First-principles data

According to DFT (PBEsol), AgYMg(10-10) (No. 189) (thickness t = 6.5 Å) (remark: doubtful) has a near-Fermi-level density of states (DOS, window half-width ≈ 0.2 eV) of 1.082 states/eV per atom.

At the HSE06@PBE level, B1 CaSe shows a calculated band gap of 3.05 eV. In experiments on CaSe (Fm-3m), the band gap is 3.85 eV (NaCl type, single crystal, 2 K, indirect, X conduction band to Gamma valence band).

At the r2SCAN+D3(BJ) level, Mg3Bi (Pm-3m) shows a near-Fermi-level density of states (DOS, window half-width ≈ 0.4 eV) of 0.346 states/eV per atom.

At the DFT (PBEsol) level, CoMnSb4(1 1 0) (No. 10) (thickness t = 8.6 Å) shows a surface energy γ of 0.88 J/m^2.

At the SevenNet-0 (machine-learned potential) level, In3PAs2 (No. 20) shows a shear modulus (VRH average) of 19.69 GPa, a VRH-averaged elastic modulus E of 51.77 GPa, a νH of 0.314, an estimated Vickers hardness (empirical correlation) of 2.974 GPa, a longitudinal wave velocity of the polycrystalline aggregate of 3.765 km/s and a transverse elastic wave velocity in the polycrystal of 1.960 km/s.

At the DFT-LDA level, ordered In0.75Ga0.25Te(1 0 0) (No. 121) (thickness t = 16.4 Å) shows a WF of 4.73 eV.

At the DFT (PBE) level, CdSnPSb (R3m) shows an enthalpy of formation of -0.05 eV per atom.

According to vdW-DF2, a substitutional Co impurity at the Ni site in IrNiGe (No. 129) (Co doping level: 12.5%) (remark: doubtful: the average over energy may be far from the value at the Fermi level itself, and can even change the other way) has a near-Fermi-level density of states (DOS, window half-width ≈ 0.4 eV) of 0.820 states/eV per atom.